Computed values

hydroxylated monoclinic HfO2(-111), with 2.3 terminal OH and 2.3 bridging OH per nm², surface O atom (bonded to 3 Hf, and to Si of the adsorbate; 1.0 Å below the adsorbate-free surface's top heavy atom) beside reacted SiCl4 (split into Cl3Si (on Hf and O) and Cl (on Hf)), coverage 0.76 per nm²
functional: r2SCAN ΔSCF on r2SCAN+rVV10 geometries
remark: its lab check passed, but had no case like this; other products may be lower
O 1s binding energy (referenced to the vacuum level of the adsorbate-free surface, calibrated to one measured line): 536.18 eV
oxygen 1s core-electron binding energy shift (ΔCEBE) from the same level in the substrate: 0.98 eV
O 1s initial-state shift vs. the substrate line: 0.61 eV
final-state relaxation term in BE(O 1s) − BE(substrate O 1s): 0.37 eV

indium gallium zinc oxide (InGaZnO4) [No. 10], Zn_In, Ga and Zn ordered in rows, charge 0, spin 1/2, on the In site with 6 O at a mean 2.19 Å, about C2h symmetry, nucleus: In with 6 O at 2.16 to 2.23 Å, 2.18 Å from the atom with the most spin, mean of 4 alike
functional: PBEsol on HSE06 geometries
e²Qq/h of ¹¹⁵In: 134 MHz
integrated spin magnetization in the atom's Voronoi volume: -0.001 electrons